r2SCAN+rVV10 gives the etch step *GaF2 + *O + HF(g) + H2O(g) → *GaF2-F + *O-H + H2O(g) (HF splitting its H-F bond over GaF2 and O, with H2O as the proton's relay) on fluorinated β-Ga₂O₃(010) with 2.9 terminal and 8.7 bridging F per nm² (at a site with one Ga that starts bonded to F at 1.75, F at 1.99, O at 1.87, O at 1.87 and O at 2.05 Å, 1.37 nm² cell) (remark: the surface is metastable, as it has a lower form; so low a frequency is only rough) a lower limit for the imaginary reaction-coordinate frequency of the activated complex of 174 cm⁻¹.
rev-vdW-DF2 gives the band of the O-H stretch of hydrogen-bonded OH bonded to two Hf (one mode per cell) at the reacting site after the step O-H* + ZrCl4 → O-ZrCl3* + HCl on hydroxylated monoclinic HfO2(-111), with 2.3 terminal OH and 2.3 bridging OH per nm² (1.3 nm² cell) (remark: the product may have lower forms) an average length of the stretching bonds of 1.015 angstrom.